DFT results

1. (100) FeCoNi surface [Imm2, no. 44], thickness t = 6.0 Å: optB88-vdW workfunction 4.70 eV
2. (110) CuAu-type MgIn surface, thickness t = 11.6 Å: PBEsol workfunction 3.98 eV
3. FeB-type TiSi [Pnma], (010) surface, 7.3 Å film: PW91 workfunction 3.73 eV
4. Ta2AsP [Imm2], (010) surface, 5.0 Å film: r2SCAN workfunction 4.59 eV
5. RuGe [Pm-3m], (110) surface, 4.2 Å film: PBEsol (remark: doubtful) workfunction 4.77 eV
6. (111) body-centered cubic W surface, thickness t = 6.4 Å: PBEsol workfunction 4.17 eV; vs experiment: work function = 4.46 eV (single crystal, (111) face, field emission)
7. (001) rock-salt InN surface, thickness t = 13.9 Å: revPBE+D3(BJ) workfunction 4.11 eV
8. ZrSSe, Sb substituting for S in a sheet, 1 in 12: SCAN (remark: doubtful) workfunction 5.95 eV
9. Li₂GaPTe, (110)-cut slab, ca. 10 Å thick, in the ordered crystal's own setting, outermost Li sites occupied by Ag: PBE workfunction 4.72 eV
10. Sb2Se3, I substituting for Se (site 1 of 3) in a sheet, 16.7% I: LDA (remark: doubtful) workfunction 4.51 eV
11. Ir3Pt [Pmmn], (010) surface, 3.8 Å film: PBEsol workfunction 5.87 eV
12. (11-20) ZrTiN₂ surface [P-6m2, no. 187], thickness t = 7.6 Å: PBE workfunction 3.48 eV
13. (010) CoCuGeSi surface [Pmn2₁, no. 31], thickness t = 16.9 Å: PBE workfunction 4.73 eV
14. (100) Co₂GeSi surface [P2₁, no. 4], thickness t = 13.6 Å: PW91 workfunction 4.41 eV
15. Ru2ZnSi [P4/mmm], (110) surface, 4.1 Å film: PBE workfunction 4.73 eV
16. (010) NbW surface [Cmmm, no. 65], thickness t = 15.9 Å: PBE workfunction 4.56 eV